NiAs-type NbS, sulfur-site tellurium, 1 in 18 | rev-vdW-DF2 (remark: doubtful: it includes the strain energy of another functional's geometry) | substitution energy E$_{sub}$: 3.02 eV
In3NP2 (space group Imm2) | LDA | calculated HOMO-LUMO gap: 0.000 eV
ordered LiHf$_{0.75}$Ti$_{0.25}$RhPb (space group #215) | r2SCAN (remark: doubtful) | electron effective mass m*: 3.23 m₀
Ta2RuSi2 (space group C2/m), Ag substituting for Ru, 1 in 6 | r2SCAN | cell length a: 8.834 angstrom | lattice constant b: 8.819 angstrom | c-axis lattice parameter: 3.831 angstrom | average nearest-neighbor distance at the 4-coordinate dopant site: 2.563 angstrom | relative variation of the volume per atom: -0.085 %